Compound & Symmetry & System & Functional & Remark & Result & experiment \\
\hline
AgGaS2 & - & slab cut parallel to the (110) plane, approximately 8 Å thick, indexed in the ordered unit cell, with Te on the outermost S sites & PBE & - & ionization energy 5.54 eV & - \\
rock-salt MgSe (110) & Fm-3m, cubic & 5.8 Å slab & PBEsol & - & γ_surf 0.95 J/m² & - \\
SiC & Ama2, orthorhombic & - & PBE & - & mass density 2.934 g/cm3; ⟨dNN⟩ 1.723 Å; lattice parameter a 2.926 Å; unit-cell parameter b 9.137 Å; cell parameter along the c axis 6.791 Å; avg. distance from C to its 4 NNs 1.829 Å & SiC (2H wurtzite, P63mc): density 3.2 g/cm³ (single crystal, X-ray density, X-ray diffraction) \\
TaTi & Pm-3m, cubic & - & optB88-vdW & - & computed Eg 0.00 eV & - \\
AlGaMgO4 (11-20) & R3m, rhombohedral & 4.8 Å slab & PBE & - & ⟨dNN⟩ 1.842 Å; separation of the film's two opposite outermost atomic planes 4.689 Å; separation of the closest pair of atoms 1.734 Å & - \\
MgZnI4 & P2/m & - & PBEsol+D3(BJ) & - & hole effective mass (harmonic mean over directions) 0.655 m0 & - \\
MoSi3C4 (11-20) & P3m1, trigonal & 4.6 Å slab & PBEsol & - & electron work function 4.88 eV & - \\
AlCu & P-1, triclinic & Zn substitutional on Al (Zn_Al) (next to 5 Al and 6 Cu), 1 out of 15 & PBEsol & - & N(E) within ~0.4 eV of EF 0.206 states/eV per atom & - \\
ordered HfTa0.5Nb0.5Te4 & C2/m, monoclinic & - & r²SCAN+D3(BJ) & - & N(E) within ~0.4 eV of EF 0.494 states/eV per atom; mixing energy relative to HfTaTe4 and HfNbTe4 in the P2/m structure -0.760 meV/atom & - \\
ScAu2 (001) & I4/mmm, tetragonal & 8.8 Å slab & WC & doubtful: it includes the strain energy of another functional's geometry & γ_surf 2.01 J/m² & - \\
AuSb2 & Pa-3 & - & r2SCAN & - & N(E) within ~0.4 eV of EF 0.414 states/eV per atom & - \\
WS2 & P63/mmc & Bi substituting for S, 1 in 16 & LDA & doubtful: it includes the strain energy of another functional's geometry & energy of substitution 3.08 eV & - \\
Be2Si2As3P & Pm & - & rVV10 & - & N(E) within ~0.4 eV of EF 0.076 states/eV per atom & - \\
Ge2Si & P-1, triclinic & - & GFN1-xTB (tight binding) & - & computed E_gap (HOMO-LUMO) 0.137 eV & - \\
hexagonal WC & - & neutral missing W atom (v_W), in the carbon-rich limit, using a cell of 36 atoms & SCAN & doubtful: it includes the strain energy of another functional's geometry & E_f 6.34 eV & - \\
ordered Ge0.3Si0.7 & Cm, monoclinic & - & HSEsol & - & computed maximum bandgap in the neighbourhood of the Fermi energy 1.070 eV; computed E_gap (HOMO-LUMO) 1.070 eV & Ge0.3Si0.7 (alloy, amorphous): optical gap 1.5 eV (film, hydrogenated (a-Si1-xGex:H)) \\